## ordered Sn₀.₆Ge₀.₂Si₀.₂ (R3m), -2% isotropic strain within the (0001) plane
PBE results
(0001) out-of-plane strain: 1.073 %

## BaSrTi₂O₆ (barium strontium titanium oxide) (Pmm2)
optB88-vdW results
calculated bandgap energy: 1.8 eV
experiment: Ba0.5Sr0.5TiO3 (alloy, Pm-3m): optical gap = 3.2 eV (film, spin-coated at 8000 rpm on Si, annealed at 850 C, Tauc plot from reflectance)